{"formula": "gas-phase reaction Pt(MeCp)(CH3)3 → Pt(CH3)2 + cyclo[C(CH3)CH(CH3)CHCHCH]", "xc": "rev-vdW-DF2//PBE0-D3(BJ)", "remark": "the same calculation in ωB97M-V missed its lab check on main-group barriers", "enthalpy of activation at 298 K for a single step [kJ mol⁻¹]": 175.2}
{"formula": "the aqueous cleavage of the Si-Si bond of SiF3-SiH3 (a cluster model of silicon) by HF2⁻", "case": "3 further explicit waters, etchant at 1 mol/L, associative path", "xc": "DLPNO-CCSD(T)/CBS//B3LYP-D4 plus ωB97M-V/SMD solvation", "remark": "this method missed its lab check; in ωB97M-V/SMD it lies below a neighboring minimum, so is no barrier from that side", "Gibbs energy of activation Δ‡G for TS1 measured from the isolated reactants (formation of the Si-F bond, 25 °C) [kJ mol⁻¹]": 19.6}
{"formula": "a-InGaZnO (In:Ga:Zn = 5:1:6)", "case": "11 non-hydroxyl O atoms (those within 4 Å of the defect) at interstitial H (charge -1; as a hydroxyl; nearest metals Zn at 2.4 Å, Zn at 2.5 Å, Zn at 2.5 Å, Ga at 2.7 Å and In at 2.8 Å)", "xc": "r2SCAN", "remark": "not checked against measurements; a learned potential made the glass; it may ionize in a larger cell; metals trap two of the electrons, and in HSE06 such forms are almost never as stable as charge +1; includes a lasting rearrangement of the glass; without the cell's charged background, about 0.2 eV higher per unit of positive charge", "mean initial-state ΔE_B(O 1s) relative to the same atoms with no defect [eV]": -0.10}
{"formula": "Cu", "sg": "Fm-3m", "case": "B_i–F_Cu defect pair, supercell size: 108 sites", "xc": "r2SCAN", "d(B–F) in the lowest-energy structure found [Å]": 1.42}
{"formula": "V_O defect in the interface region of a-HfO2 on a-InGaZn4O7", "case": "1.8 Å into the amorphous HfO2 from interface 1, total charge +2, reaction: H in the O vacancy + H on a nearby anion → the vacancy + H2", "xc": "HISS", "remark": "one path at one site in one model; may include a change elsewhere in the stack; the reactants have a lower arrangement; not checked against measurements", "forward activation energy [eV]": 0.09, "energy of reaction (final minus initial state) [eV]": -0.82}
{"formula": "rearranged form of amorphous Si3N4 with F and NH", "case": "recoil ejection of N from the surface, kick along the outward normal to the N atom, which has 3 N-Si bonds to the surface and lies 1.35 Å below the highest atom, 1.16 nm² cell at 0 K, one trajectory after a recoil of 11.16 eV", "xc": "r²SCAN molecular dynamics", "remark": "a learned potential made the glass", "change in potential energy ΔU at t = 4.48 fs [eV]": 2.05, "change in potential energy ΔU at t = 9.86 fs [eV]": 5.95, "change in potential energy ΔU at t = 17.83 fs [eV]": 8.56, "change in potential energy ΔU at t = 28.33 fs [eV]": 9.34, "change in potential energy ΔU at t = 44.83 fs [eV]": 9.46}
{"formula": "diamond cubic Si", "case": "F_{Si}, q = 0, S = 1/2, F displaced from the lattice site, akin to an interstitial–vacancy complex", "xc": "HSE06 (partly with r²SCAN force constants) + T-matrix and Boltzmann transport", "remark": "the same calculation in r2SCAN missed its lab check; leaves out scattering by the defect's spin or reorientation; rough, as its spin state depends on the k-points; rough, as an atom is too loosely held to be harmonic", "defect concentration for a 10% reduction in lattice thermal conductivity at 300 K [cm⁻³]": 1.3e+18, "defect concentration for a 50% reduction in lattice thermal conductivity at 300 K [cm⁻³]": 2.6e+19}
{"formula": "Ir", "sg": "Fm-3m", "case": "vacancy-assisted cobalt migration, replacing iridium, with an iridium-site vacancy as its partner", "xc": "RPBE on r²SCAN geometries", "Co magnetic moment at the saddle point [μ_B]": 1.28}
{"formula": "reaction Ta(NH3)Cp(CO)2* → Ta(NH3)Cp(CO)* + CO* on N-terminated ε-TaN(10-11)", "xc": "r²SCAN+rVV10//rev-vdW-DF2", "remark": "the same calculation in rev-vdW-DF2 missed its lab check; a bond is so stretched that an adsorbate may be little more than its pieces; a pose with a barely broken bond is lower; the barrier may be far too high, as the path may not begin at the reactant's lowest pose; an earlier saddle may be higher", "barrier height from the adsorbed reactant to the transition state [eV]": 0.40}
{"formula": "Ga-doped wurtzite Al0.67Sc0.33N with Ga on 16.7% of cation sites", "case": "(0001) film, -3% biaxial strain, one Al24Sc16Ga8N48 SQS", "xc": "r²SCAN+rVV10", "remark": "this method missed its lab check", "ε_∞,⊥": 5.13, "extraordinary component of the high-frequency dielectric tensor, E ∥ c": 5.33}
{"formula": "one extra La atom in carbon-doped silicon oxide (SiCOH) with a 1:3 methyl-to-Si ratio", "case": "average of the lowest-energy sites of the cells", "xc": "HSE06 on r²SCAN geometries", "remark": "not checked against measurements; the glass is a bond-switching model", "(2+/+) level relative to the valence band maximum [eV]": 2.51, "(+/0) level relative to the valence band maximum [eV]": 5.76}
{"formula": "reaction Ir(acac)2* → Ir(CH3C(O)CHC(CH2)O)(acac)* + H* on Al/Ir-terminated IrAl(110)", "case": "acac: acetylacetonate", "xc": "r²SCAN+rVV10//rev-vdW-DF2", "remark": "this method puts whole depositions too far uphill", "ΔE of reaction with adsorbates at infinite separation [eV]": -0.71}
{"formula": "Al2O3 (amorphous, bare surface)", "case": "reaction [C4H12NSi]* + MoCl5 → Cl* + [C4H12NSi]MoCl4* at a full inhibitor layer of (dimethylamino)trimethylsilane (bound by SiMe3(NMe2) → SiC4H12N* + CH3*; 0.9 per nm²), simulation cell cross-section 1.11 nm²", "xc": "optB88-vdW//r²SCAN+rVV10", "remark": "not checked against measurements; in the adsorbed product the ligand only bridges to the surface; one patch of a glass that a learned potential made", "adsorbed-product state energy with respect to the isolated reactants [eV]": -0.40}
{"formula": "wurtzite AlN", "sg": "P63mc", "case": "Hf_{Al}–V_{Al} pair, global-minimum configuration found for each charge state", "xc": "HSE06", "remark": "not checked against measurements", "lowest eigenvalue of the elastic dipole tensor in charge state -1, with the Fermi level at the VBM (positive for lattice expansion) [eV]": -4.3, "elastic dipole tensor, middle principal component, q = -1, E_F at VBM, positive if the defect expands the lattice [eV]": 22.5, "P_1 in the -1 charge state for E_F = E_v (elastic dipole principal values ordered P_1 ≥ P_2 ≥ P_3, positive for dilatation of the crystal) [eV]": 23.9}
{"formula": "wurtzite AlN with Mg on 8.33% of the cation sites and Si on 8.33% of the cation sites", "case": "(0001) film at -1% biaxial strain, one quasi-random Al40Mg4Si4N48 cell", "xc": "r²SCAN+rVV10", "calculated density [g/cc]": 3.300, "effective polar phonon frequency for E ⊥ c [1/cm]": 681, "effective polar phonon frequency along c [1/cm]": 626}
{"formula": "a-InGaZnO (In:Ga:Zn = 5:1:3)", "case": "O atom (bonded to 2 In and 2 Zn; 3.86 Å from the defect) at interstitial H (charge +1; as a hydroxyl; nearest metals Zn at 2.4 Å, In at 2.5 Å, In at 2.8 Å, In at 3.0 Å and In at 3.1 Å)", "xc": "HSE06 on r²SCAN geometries", "remark": "such values missed their lab check; a learned potential made the glass", "C_Q (e²qQ/h) of ¹⁷O [MHz]": -1.38}
{"formula": "ZrGeTe", "sg": "P4/nmm", "case": "r2SCAN lattice parameters and atomic positions", "xc": "r²SCAN with spin–orbit coupling", "Sharvin conductance per unit area through the (001) plane [×10¹⁵ S/m²]": 0.0724, "Sharvin conductance per unit area through the (100) plane [×10¹⁵ S/m²]": 0.294, "Sharvin conductance per unit area through the (110) plane [×10¹⁵ S/m²]": 0.275, "Sharvin conductance per unit area through the (101) plane [×10¹⁵ S/m²]": 0.279, "Sharvin conductance per unit area through the (111) plane [×10¹⁵ S/m²]": 0.267}
{"formula": "an intermediate of the gas-phase ligand exchange IrF6 + Zn(C2H5)2 → Ir(C2H5)F5 + Zn(C2H5)F", "case": "quartet, whose only reacting bonds are the old Ir-F and the new Zn-F", "xc": "PBE0-D3(BJ)//ωB97X-D3(BJ)", "remark": "not checked against measurements; strong spin-orbit coupling is left out", "relative enthalpy ΔH at 298 K (isolated reactants taken as zero) [kJ mol⁻¹]": -166.4}
{"formula": "aqueous reaction Si(OH)3-NHSiH3 + OH⁻ (Si–N scission, SiN_x cluster model)", "case": "associative alternative to the lowest reaction path identified, at 1 M etchant with 3 more explicit waters", "xc": "ωB97M-V/SMD//B3LYP-D4", "remark": "this method missed its lab check; ωB97M-V's Si-N barriers are far below those from measured etch rates", "ΔG‡ at 25 °C (maximum rise in G from the reactants or any prior minimum) [kJ mol⁻¹]": 61.1}
{"formula": "an isolated pair of neutral N and La atoms", "case": "lowest electronic state found", "xc": "scalar-relativistic r²SCAN", "energy gap between the two lowest electronic configurations found at 0.9 Å [eV]": 0.17, "energy gap between the two lowest electronic configurations found at 1 Å [eV]": 0.59}
{"formula": "CsCl-type RuAl Σ9 (221)[1-10] symmetric tilt grain boundary with interstitial O", "case": "areal solute density 1.25 atoms/nm²", "xc": "r2SCAN", "shortest O–Al interatomic distance [Å]": 1.85, "shortest O–Ru interatomic distance [Å]": 2.11, "oxygen solute charge by Bader partitioning [e]": -1.44, "expansion normal to the boundary relative to the clean boundary [Å]": 0.06}
{"formula": "Si substituting for Sc at the coincidence interface of Al3Sc(111) with two sheets of graphene", "case": "most stable site, one solute atom per 0.87 nm², matched at 3:16 surface cells, rotated by 30°, graphene strained by 1.8% and 1.8%", "xc": "r²SCAN+rVV10", "remark": "an idealized interface, with no sites tried inside the graphene", "solute-to-nearest-Al distance for the Si solute [Å]": 2.34, "solute-to-nearest-C distance for the Si solute [Å]": 3.04, "solute-to-nearest-Sc distance for the Si solute [Å]": 3.12, "volume of the Voronoi polyhedron around the Si solute [Å^3]": 19.2}
{"formula": "3C-SiC (F-43m) with Al on 3.7% of the Si sites (1.8×10²¹ cm⁻³)", "case": "periodic array of neutral dopants, at the undoped r2SCAN lattice", "xc": "r2SCAN", "remark": "not checked against measurements", "mean linear strain ε_lin if the fixed-cell constraint were released [%]": 0.209, "ratio of linear lattice strain to dopant concentration, ε/N [Å^3]": 1.16, "calculated ΔE_g from dopant-induced strain only [eV]": 0.004}
{"formula": "amorphous HfO2 with 6.7 OH per nm²", "case": "reaction tBuCOOH → O2CtBu* + H* (by O-H scission; tBuCOOH = pivalic acid), 1.19 nm² cell, gas at 10 Pa", "xc": "transition-state theory on ωB97M-V//r²SCAN+rVV10", "remark": "r2SCAN+rVV10 missed its lab check on sticking probabilities; a lower path may exist; an unconfirmed saddle; one patch of a glass that a learned potential made; other bonds change too; the product can fall back, so it assumes a further step that takes 1 s; with estimated vibrations", "lg(r_net / s⁻¹) per site, competing pathways excluded, T = 150 °C": 1.6, "lg(r_net / s⁻¹) per site, competing pathways excluded, T = 250 °C": 1.2, "lg(r_net / s⁻¹) per site, competing pathways excluded, T = 350 °C": -0.6, "lg(r_net / s⁻¹) per site, competing pathways excluded, T = 450 °C": -2.5}